Computed values

Sr₃Fe₂SnO₉ [P3̄]
functional: r2SCAN+rVV10
density of states within about 0.4 eV of the Fermi level: 0.082 states/eV per atom
spin polarisation near the Fermi level: 83.73 %
largest spin moment on one atom: 3.356 μB

yttrium fluoroselenide [P4/nmm]
functional: EV93
mean electron effective mass: 0.41 m_e

Mg₂Ag₅Cu [Pbam], gold substitutional on magnesium, sublattice concentration 1/8
functional: optB86b-vdW
density of states within about 0.4 eV of the Fermi level: 0.282 states/eV per atom

Zr₆CrN₇ [R3̄m], neutral chromium on the zirconium site (site 3 of 3), 42-site supercell
functional: HSE06 hybrid DFT
density of states within about 0.4 eV of the Fermi level: 0.240 states/eV per atom
spin polarisation near the Fermi level: -5.05 %
largest spin moment on one atom: 2.600 μB

MnCl2Br2 [P-1]
functional: DD-r2SCANH
calculated widest gap near the Fermi level: 1.141 eV
calculated gap between filled and empty levels: 1.141 eV
largest spin moment on one atom: 3.332 μB

IrCo₂Al₄ [R3̄m]
functional: r2SCAN+rVV10
volume: 13 Å³/atom

HfVO₄ [P2₁/c]
functional: HSE06 hybrid DFT
largest spin moment on one atom: 0.848 μB

WP2 [C2/m], neutral P vacancy (6-fold site), 36-atom cell
functional: DFT (PBEsol)
density of states within about 0.4 eV of the Fermi level: 0.396 states/eV per atom

Bi₄V₂O₁₁ [P1̄], molybdenum substitutional on vanadium, sublattice concentration 1/4
functional: HISS
remark: doubtful
calculated widest gap near the Fermi level: 2.109 eV

Fe₄Al₃B₂ [P4/mmm]
functional: HSE06 hybrid DFT
density of states within about 0.4 eV of the Fermi level: 0.169 states/eV per atom

AlGe₉Si₂ [P1], intermediate defect pair
functional: HSE06 hybrid DFT
calculated widest gap near the Fermi level: 0.441 eV
calculated gap between filled and empty levels: 0.000 eV

mitrofanovite Pt₃Te₄ [R3̄m], (112̄0) surface plane, 8.0 Å thin film
functional: MS-B86bl
remark: doubtful: it includes the strain energy of another functional's geometry
surface energy: 0.8 J/m2

enargite-type Cu₃SbS₄, titanium substitutional on antimony, sublattice concentration 1/4
functional: PET-OMAD-S (machine-learned potential)
substitution energy: -3.1 eV

PtSSe [P3̄m1]
functional: DFT-LDA
density of states within about 0.4 eV of the Fermi level: 0.225 states/eV per atom

V₃Mo₂Rh [P4/mmm], neutral missing vanadium atom (next to 4 Mo, 4 Rh and 6 V), pure-element reservoirs, 24-atom supercell
functional: DFT (PBEsol)
formation energy: 2.4 eV

Y3RuGa3Ge2 [P-62m]
functional: r2SCAN meta-GGA
density of states within about 0.2 eV of the Fermi level: 0.286 states/eV per atom

MgPrNi₄ [F4̄3m]
functional: DFT (PBEsol)
lattice constant a: 6.920 Å

Ag₂BiSbF₈ [I4/mmm]
functional: PET-MAD-S 1.6 (machine-learned potential)
elastic Debye temperature: 297.6 K

Nb₅Se₄ [I4/m], platinum substitutional on niobium (7-fold site), sublattice concentration 1/15
functional: DFT (PBEsol)
substitution energy: 1.4 eV

Zr₄P₃S [R3̄m], neutral missing sulfur atom, pure-element reservoirs, 32-atom supercell
functional: HSE06 hybrid DFT
remark: doubtful: it includes the strain energy of another functional's geometry
formation energy: 3.0 eV

BaCaIr2N2 [P-4m2], Na substituting for Ca, 1 in 4
functional: HSE06 hybrid DFT
remark: doubtful
substitution energy: 2.4 eV

In₂GaAsSb₂ [I4̄m2], (100) surface plane, 8.8 Å thin film
functional: r2SCAN meta-GGA
calculated band gap: 0.8 eV

Sr₃GeN₃ [R3̄], tin substitutional on germanium, sublattice concentration 1/6
functional: HSE06 hybrid DFT
calculated gap between filled and empty levels: 0.861 eV

TiAl3-type TaPd₃, aluminum substitutional on tantalum, sublattice concentration 1/9
functional: MACE-MPA-0 (machine-learned potential)
substitution energy: -0.6 eV

TaVAl₆ [P4/mmm], titanium substitutional on tantalum, sublattice concentration 1/4
functional: r2SCAN meta-GGA
lattice constant a: 3.789 Å
lattice constant c: 8.380 Å
mean distance from the doped site to its 12 nearest neighbours: 2.791 Å
change in volume per atom: -0.037 %

Cd₆Se₅Te [P31m], (101̄0) surface plane, 6.5 Å thin film
functional: HSE06 hybrid DFT
calculated band gap: 2.6 eV

AcCuF₆ [R3̄m], (112̄0) surface plane, 7.1 Å thin film
functional: HSE06 hybrid DFT
electron affinity: 7.0 eV

Rh₈Pd [I4/mmm], (110) surface plane, 11.4 Å thin film
functional: DFT (PBEsol)
density of states within about 0.2 eV of the Fermi level: 1.570 states/eV per atom

Pt₂Ga₂Al [P3̄m1]
functional: MS-PBEl
density of states within about 0.2 eV of the Fermi level: 0.191 states/eV per atom

In₅S₈ [I4̄m2], neutral sulfur self-interstitial, 26-site supercell
functional: r2SCAN meta-GGA
density of states within about 0.4 eV of the Fermi level: 0.041 states/eV per atom

Ta4NiP [P4/mcc], (101) surface, 7.6 Å film
functional: DFT-LDA
remark: doubtful: it includes the strain energy of another functional's geometry
surface energy: 3.1 J/m2

Heusler MnCo₂Ge, tin substitutional on manganese, sublattice concentration 1/8
functional: PBEsol+DMFT
largest lasting moment of a d shell in the paramagnet: 3.398 μB
largest instantaneous moment of a d shell: 3.578 μB